Calculated properties

Compound & Case & Theory & Remark & Result \\
\hline
bare Ru(0001) & reaction HfCp(NMe2)3 → C11H22HfN3* + H* (by C-H scission; HfCp(NMe2)3 = (cyclopentadienyl)tris(dimethylamido)hafnium) at a full inhibitor layer of benzaldehyde (bound by benzaldehyde → C7H5O* + ½ H2; 2.5 per nm²), 1.57 nm² cell & r2SCAN+rVV10 & not checked against measurements & E$_{TS}$ relative to the separated reactants 0.29 eV; ΔE‡ (from the adsorbed state) 1.31 eV; change in transition-state energy due to the inhibitor (inhibited − uninhibited, most favorable site on each) 3.35 eV \\
bare Mo(110) slab & reaction MoCl5 → MoCl5* (between the inhibitors) at a full inhibitor layer of butylamine (bound by BuNH2 → C4H10N* + ½ H2; 5.9 per nm²), simulation cell cross-section 1.54 nm² & r2SCAN+rVV10 & not checked against measurements; the inhibitors move aside, over an unknown barrier; the top may be a constrained point on the way into the layer & E$_{TS}$ relative to the separated reactants 0.28 eV \\
a-Si$_3$N$_4$ surface bearing 4.3 NH$_2$ groups and 4.3 NH groups per nm² & reaction [C5HF6O2]* + Hf(NMe2)4 → NMe2* + [C5HF6O2]Hf(NMe2)3 (Hf(NMe2)4 = tetrakis(dimethylamido)hafnium) at a full inhibitor layer of hexafluoroacetylacetone (enol) (bound by Hhfac + NH2* → C5HO2F6* + NH3; 1.7 per nm²), less one molecule per cell,, simulation cell cross-section 1.16 nm² & optB88-vdW//r2SCAN+rVV10 & not checked against measurements; from a constrained structure, not a true saddle; its edge-sharing tetrahedra may be unusually reactive; one patch of a glass that a learned potential made; the slab has a lower form & E$_{TS}$ relative to the separated reactants 1.25 eV; ΔE‡ (from the adsorbed state) 2.58 eV \\
amorphous Al2O3 with 7.2 OH per nm² & reaction [C4H9O3P]H* + MoOCl4 → [C4H9O3P]MoOCl3* + HCl at a full inhibitor layer of butylphosphonic acid (bound by BuPO3H2 + OH* → PC4H10O3* + H2O; 5.4 per nm²), 1.11 nm² cell & rev-vdW-DF2//r2SCAN+rVV10 & not checked against measurements; from a constrained structure, not a true saddle; one patch of a glass that a learned potential made; the reference layer relaxed to a lower form; the slab has a lower form; the true top may be higher & E$_{TS}$ relative to the separated reactants 0.96 eV; ΔE‡ (from the adsorbed state) 1.40 eV \\
pristine TiN(100) & reaction [C4H7O]* + Ru(EtCp)(dmpd) → dmpd* + [C4H7O]Ru(EtCp)* (Ru(EtCp)(dmpd) = (2,4-dimethylpentadienyl)(ethylcyclopentadienyl)ruthenium) at a full inhibitor layer of butanal (bound by butanal → C4H7O* + ½ H2; 5.6 per nm²), simulation cell cross-section 1.78 nm² & rev-vdW-DF2//r2SCAN+rVV10 & not checked against measurements; from a constrained structure, not a true saddle & E$_{TS}$ relative to the separated reactants 5.97 eV; ΔE‡ (from the adsorbed state) 6.48 eV \\
amorphous TiO$_2$ with 4.1 OH/nm² & reaction O-H* + MoO2(acac)2 → O-MoO(OH)(acac)2* (MoO2(acac)2 = bis(acetylacetonato)dioxomolybdenum), simulation cell cross-section 1.46 nm² & r2SCAN+rVV10 & this method missed its lab check on barriers; a higher saddle may lie on the way; a lower path may exist; one patch of a glass that a learned potential made & E$_{TS}$ relative to the separated reactants -0.59 eV \\
amorphous Ta$_2$O$_5$ with 4.7 OH/nm² & reaction [C4H12NSi]* + Ru(tmm)(CO)3 → [C4H12NSi]Ru(tmm)(CO)2* + CO (Ru(tmm)(CO)3 = tricarbonyl(trimethylenemethane)ruthenium) at a full inhibitor layer of bis(dimethylamino)dimethylsilane (bound by SiMe2(NMe2)2 + H* → SiC4H12N* + C2H7N; 3.1 per nm²), less one molecule per cell,, simulation cell cross-section 1.27 nm² & optB88-vdW//r2SCAN+rVV10 & not checked against measurements; an unconfirmed saddle; one patch of a glass that a learned potential made; the slab has a lower form & E$_{TS}$ relative to the separated reactants 1.25 eV; ΔE‡ (from the adsorbed state) 1.95 eV \\
bare W(110) slab & reaction MoCp2H2 → C10H11Mo* + H* (by C-H scission; MoCp2H2 = bis(cyclopentadienyl)dihydridomolybdenum) at a full inhibitor layer of bis(dimethylamino)dimethylsilane (bound by SiMe2(NMe2)2 → SiC4H12N* + C2H6N*; 1.3 per nm²), simulation cell cross-section 1.48 nm² & optB88-vdW//r2SCAN+rVV10 & not checked against measurements; an unconfirmed saddle; other bonds change too; the inhibitors move aside, over an unknown barrier; the top may be a constrained point on the way into the layer & E$_{TS}$ relative to the separated reactants 0.43 eV; ΔE‡ (from the adsorbed state) 1.24 eV \\
non-crystalline SiCN hydrogenated to 39 at.% H (cell formula Si$_{36}$N$_{22}$C$_{28}$H$_{54}$) & reaction Si-CH3 + NH3 → Si-NH2 + CH4 of one molecule with one Si-CH3 bond, one bond chosen as representative, 1.87 Å long, coordination 2 N + 2 C at the attacked Si and 3 H + 1 Si at the leaving C, angles to the bond at that C 110°, 111°, 113° & r2SCAN on r2SCAN+rVV10 geometries & barely checked against measurements; the glass is a bond-switching model; probably about 0.2 eV too low, to judge by coupled cluster on molecules & transition-state energy relative to the gas-phase molecule and pristine glass 2.28 eV; reaction barrier measured from the molecule's most stable state beside the bond 1.77 eV \\
bare Cu(111) & reaction Hf(NMe2)4 → C8H23HfN4* + H* (by C-H scission; Hf(NMe2)4 = tetrakis(dimethylamido)hafnium) at a full inhibitor layer of butylphosphonic acid (bound by BuPO3H2 → PC4H10O3* + ½ H2; 5.4 per nm²), 1.48 nm² cell & rev-vdW-DF2//r2SCAN+rVV10 & not checked against measurements; a surface atom is drawn up, over an unknown barrier; from a constrained structure, not a true saddle & E$_{TS}$ relative to the separated reactants 3.16 eV; ΔE‡ (from the adsorbed state) 3.64 eV \\
amorphous MoO$_3$ with 4.1 OH/nm² (model of the native oxide on Mo) & reaction O-H* + Ru(tmm)(CO)3 → O-Ru(CO)3(tmm·H)* (Ru(tmm)(CO)3 = tricarbonyl(trimethylenemethane)ruthenium) at a full inhibitor layer of 3-hexyne (bound by hexyne + H* → C6H11*; 2.7 per nm²), less one molecule per cell,, simulation cell cross-section 1.46 nm² & HSE06-D3(BJ)//r2SCAN+rVV10 & not checked against measurements; a surface atom is drawn up, over an unknown barrier; an unconfirmed saddle; one patch of a glass that a learned potential made & E$_{TS}$ relative to the separated reactants 0.95 eV; ΔE‡ (from the adsorbed state) 1.77 eV; change in transition-state energy due to the inhibitor (inhibited − uninhibited, most favorable site on each) 0.97 eV \\
borophosphosilicate glass with three B and two P to 14 Si (modelled as Si28B6P4O75) & reaction P-O + HF → P-F + H-O of one molecule with one P-O bond, at one 1.56 Å bond picked as typical, with the attacked P bonded to 4 O, and the leaving O to 1 P and 1 Si at an angle of 134° to the bond & rev-vdW-DF2 on r2SCAN+rVV10 geometries & barely checked against measurements; the glass is a bond-switching model; probably about 0.2 eV too low, to judge by coupled cluster on molecules; the highest of 2 saddles; the H passes by way of another atom; a higher saddle may lie on the way & transition-state energy relative to the gas-phase molecule and pristine glass 0.98 eV; reaction barrier measured from the molecule's most stable state beside the bond 1.43 eV \\
hydroxylated monoclinic ZrO$_2$(-111) with 4.5 bridging OH nm⁻² & reaction BuPO3H2 → O2P(OH)Bu* + H* (by O-H scission; BuPO3H2 = butylphosphonic acid), simulation cell cross-section 1.33 nm² & rev-vdW-DF2//r2SCAN+rVV10 & r2SCAN+rVV10 missed its lab check on barriers; a lower path may exist & E$_{TS}$ relative to the separated reactants -2.22 eV \\
amorphous SiO$_2$ with 4.1 OH/nm² & reaction [C5H13O2Si]* + Mo(cht)(CO)3 → [C5H13O2Si]Mo(cht)(CO)2* + CO (Mo(cht)(CO)3 = tricarbonyl(cycloheptatriene)molybdenum) at a full inhibitor layer of trimethoxy(propyl)silane (bound by Si(nPr)(OMe)3 + H* → SiC5H13O2* + CH4O; 2.8 per nm²), simulation cell cross-section 1.45 nm² & optB88-vdW//r2SCAN+rVV10 & not checked against measurements; an unconfirmed saddle; one patch of a glass that a learned potential made; the slab has a lower form & E$_{TS}$ relative to the separated reactants 1.07 eV; ΔE‡ (from the adsorbed state) 1.86 eV \\
amorphous HfO2 with 6.7 OH per nm² & reaction O-H* + HfCp(NMe2)3 → O-Hf(C5H5)(NMe2)2* + HNMe2 (HfCp(NMe2)3 = (cyclopentadienyl)tris(dimethylamido)hafnium) at a full inhibitor layer of benzenethiol (bound by PhSH + OH* → C6H5S* + H2O; 4.2 per nm²), less one molecule per cell,, 1.19 nm² cell & optB88-vdW//r2SCAN+rVV10 & not checked against measurements; a surface atom is drawn up, over an unknown barrier; from a constrained structure, not a true saddle; one patch of a glass that a learned potential made; the true top may be higher & E$_{TS}$ relative to the separated reactants -0.20 eV; ΔE‡ (from the adsorbed state) 0.97 eV; change in transition-state energy due to the inhibitor (inhibited − uninhibited, most favorable site on each) 1.53 eV \\
amorphous SiOCN with 11% H (modelled as Si40O40N18C10H14) & reaction Si-C + HF → Si-F + H-C of one molecule with one Si-C bond, at one 1.84 Å bond picked for a low transition state, with the attacked Si bonded to 2 O, 1 N and 1 C, and the leaving C to 4 Si at angles of 96°, 103° and 119° to the bond & PBE0-D3(BJ) on r2SCAN+rVV10 geometries & barely checked against measurements; the glass is a bond-switching model; other bonds change too; probably about 0.2 eV too low, to judge by coupled cluster on molecules; the highest of 2 saddles; the H passes by way of another atom; a higher saddle may lie on the way & transition-state energy relative to the gas-phase molecule and pristine glass 1.00 eV; reaction barrier measured from the molecule's most stable state beside the bond 1.49 eV \\
OSG network (SiCOH) of composition Si$_{32}$C$_{16}$O$_{48}$H$_{32}$ whose bridging units are 25% CH$_2$ & reaction Si-C + HCl → Si-Cl + H-C of one molecule with one Si-C bond, averaged over 3 representative bonds & r2SCAN+rVV10 & barely checked against measurements; the glass is a bond-switching model; probably about 0.2 eV too low, to judge by coupled cluster on molecules & transition-state energy relative to the gas-phase molecule and pristine glass 1.66 eV; reaction barrier measured from the molecule's most stable state beside the bond 1.94 eV \\
amorphous silicon oxyfluoride (SiOF) whose F atomic fraction is 7% (represented by Si$_{36}$F$_8$O$_{68}$) & reaction Si-F + HBr → Si-Br + HF of one molecule with one Si-F bond, one bond (1.58 Å) selected as representative, nearest neighbors of the attacked Si: F 1.58 Å, O 1.60 Å, O 1.62 Å, O 1.62 Å, leaving F bonded to 1 Si & PBE0-D3(BJ) on r2SCAN+rVV10 geometries & barely checked against measurements; the glass is a bond-switching model; probably about 0.2 eV too low, to judge by coupled cluster on molecules & transition-state energy relative to the gas-phase molecule and pristine glass 1.70 eV; reaction barrier measured from the molecule's most stable state beside the bond 2.11 eV \\
Al$_3$O$_3$N (amorphous) & reaction Al-O + H2O → Al-OH + H-O of one molecule with one Al-O bond, one site selected as typical, initial bond length 1.79 Å, attacked Al linked to 2 O and 2 N, leaving-group O to 3 Al at 89° and 131° to the bond being broken & PBE0-D3(BJ) on r2SCAN+rVV10 geometries & barely checked against measurements; a learned potential made the glass; probably about 0.2 eV too low, to judge by coupled cluster on molecules; the search is unsure in glasses with a metal; the attacked bond doesn't fully break & transition-state energy relative to the gas-phase molecule and pristine glass 1.72 eV \\
native oxide of Co metal (wurtzite CoO(0001) model, 5.7 bridging OH groups per nm²) & reaction [C4H9S]* + Hf(NMe2)4 → NMe2* + [C4H9S]Hf(NMe2)3 (Hf(NMe2)4 = tetrakis(dimethylamido)hafnium) at a full inhibitor layer of butanethiol (bound by BuSH + OH* → C4H9S* + H2O; 5.7 per nm²), simulation cell cross-section 1.40 nm² & optB88-vdW//r2SCAN+rVV10 & not checked against measurements; from a constrained structure, not a true saddle; this method nearly closes the oxide's gap & E$_{TS}$ relative to the separated reactants 7.67 eV; ΔE‡ (from the adsorbed state) 8.45 eV \\